Simulation summary

crystal & space group & case & theory & remark & result & lab value \\
\hline
ordered PbS0.5Se0.5 & R-3m, No. 166 & - & DFT-PBEsol & - & cell volume per atom 27 Å³ per atom & - \\
Ag2CuSn & P21/m, No. 11 & (010)-oriented surface, t_film = 6.9 Å & DFT-PBEsol & - & workfunction 4.5 eV & - \\
Bi4AsTe4I & C2/m, No. 12 & (010)-oriented surface, t_film = 8.7 Å & DFT (LDA) & - & ionization energy 5.1 eV & - \\
W4GeSi7 & Amm2 & neutral W vacancy (next to 3 Ge and 7 Si), 36-atom cell, from the pure elements & PET-MAD-S 1.6 (machine-learned potential) & - & ΔE_f 2.8 eV & - \\
In2GaSb3 & P3m1, No. 156 & neutral Va_Ga, 24-atom supercell under +2% (0001) biaxial strain ({111} of the parent cubic lattice) & DFT-PBEsol & doubtful & DOS near E_F (about ±0.4 eV) 0.305 states/eV per atom & - \\
CdSe & P63/mmc & (11-20) surface, 10.2 Å film & DFT-PBEsol & - & electron affinity χ 5.0 eV & CdSe (P63mc): electron affinity = 4.95 eV (approximate value) \\
LiCo3Fe3Si3Ge & R3m, No. 160 & - & WC & - & DOS near E_F (about ±0.4 eV) 0.760 states/eV per atom; near-E_F spin polarization -42.61 %; max. atomic spin moment m_s 1.843 μB & - \\
TiTaAlC & P-3m1, No. 164 & Si_Al, 1-in-8 replacement & DFT-PBEsol & - & substitutional energy -0.3 eV & - \\
MnFe3 & Cmmm, No. 65 & (010)-oriented surface, t_film = 6.0 Å & PET-OMat-S (machine-learned potential) & - & E_surf 2.5 J m⁻² & - \\
ScAlN2 & Pna21 & neutral Al vacancy, 32-atom cell, from the pure elements & DFT-PBE & doubtful: it includes the strain energy of another functional's geometry & ΔE_f 9.1 eV & - \\
ordered Sn0.2Ge0.8Te & Cm, No. 8 & (010)-oriented surface, t_film = 4.2 Å & DFT-PBE & - & ionization energy 4.3 eV & - \\
Co3Ge2SeS & R3m, No. 160 & - & WC & - & DOS near E_F (about ±0.4 eV) 0.690 states/eV per atom & - \\
Ca3Au3PSb2 & P-6, No. 174 & - & DFT-r2SCAN & - & E_form -0.9 eV per atom & - \\
Sc3In2N5 & C2/m & C substituting for N (site 1 of 3), 1 in 15 & LAK & doubtful: it includes the strain energy of another functional's geometry & substitutional energy 4.0 eV & - \\
rock-salt CdO & - & P_O, 1-in-16 replacement & DFT-PBE & - & substitutional energy 3.9 eV & - \\
K2PtCl6-type Rb2TiCl6 & - & Sb_Ti, 1-in-4 replacement & DFT-PBE & - & substitutional energy 4.3 eV & - \\